Simulation summary

We ran PBE0-1/3 on MgBe4S2Se3 [Imm2] (on the lattice of CdBe4S2Se3) and found that its theoretical electronic band gap is 4.76 eV.

We ran r2SCAN meta-GGA on GaTaSc [P4/nmm, no. 129] and found that its Drude plasma energy ħω_p averaged over directions is 3.646 eV, its Drude plasma frequency for light polarized in the basal plane is 4.428 eV, its Drude plasma frequency for light polarized along c is 0.805 eV, its orientationally averaged ρλ figure of merit is 21.49 10⁻¹⁶ Ω m², its in-plane ρ_0 × λ (⊥ c) is 14.74 10⁻¹⁶ Ω m² and its ρλ figure of merit for c-axis transport is 254.1 10⁻¹⁶ Ω m².

We ran DFT-LDA on Ru3NbTa [Cmcm, no. 63] and found that its volume per atom is 15.1 A^3/atom.

When LaTi2Ga4 [I4/mmm] is calculated with DFT-LDA, the ΔH_f is -0.54 eV/atom.